Simulation summary

| Formula | Symmetry | Case | Theory | Result |
|---|---|---|---|---|
| Zr2Br3Cl5 | P1 | under biaxial strain of +2% in the (001) plane | PET-MAD-S 1.6+D3(BJ) (machine-learned potential) | elastic strain energy 1.882 meV atom⁻¹; direction-averaged in-plane stress σip (positive for tension) 0.486 GPa |
| La2PtSnO6 | R-3 | - | MACE-MPA-0 (machine-learned potential) | heat of formation -2.26 eV per atom |
| SnP | I4mm | - | DFT (PBE) | volume 22.7 Å3/atom |
| Ti2WMoSi4 | Pmm2 | under biaxial strain of +3% in the (001) plane | DFT (PBEsol) | volume 14.7 Å3/atom |
| MoVC | P3m1 | on the lattice of TaVC | DFT (PBE) | avg. NN distance rNN 2.087 angstrom; mean Mo-site bond distance (CN = 3) 2.133 angstrom |
| Mg7SeTe6 | R-3m | - | DFT-LDA | heat of formation -0.85 eV per atom |
| Ba2ZrSnO6 | P4/mmm | uniaxially strained by +3% along [001] | DFT (PBEsol) | volume 14.6 Å3/atom |
| RbLiTe2 | P63/mmc | at 1.5 GPa | hybrid DFT (HSE06) | computed direct gap Eg,dir 0.447 eV |
| KSr2AsI2 | P-6m2 | - | SCAN | volume 38.1 Å3/atom |
| SnSi3O8 | P3 | - | hybrid DFT (HSE06) | computed direct gap Eg,dir 5.437 eV |
| Ni3Zn3Ge2 | Pm | - | DFT-LDA | density of states N(E) averaged over approximately EF ± 0.2 eV 0.390 states/eV per atom |
| Rb2PdC2 | P-3m1 | under biaxial strain of +1.5% in the (0001) plane | DFT (PBE) | elastic strain energy 1.513 meV atom⁻¹; direction-averaged in-plane stress σip (positive for tension) 0.657 GPa |